## Tl$_{3}$Ba$_{2}$PaS$_{6}$ in C2/m
r²SCAN+rVV10 results
shear modulus of elasticity: 17.2 GPa
E-modulus: 44.4 GPa
Poisson's ratio σ: 0.29
density ρ: 6.05 g/cm3
bulk modulus B: 34.8 GPa
universal anisotropy index A^U: 1.1